First-principles data

Calculations on HgHfPd [P4/nmm, tetragonal] with LDA yield a calculated bandgap of 0.0 eV.
With rev-vdW-DF2, we obtain for SrPbCd2O2S2 [P3m1, trigonal] a calculated bandgap of 1.7 eV.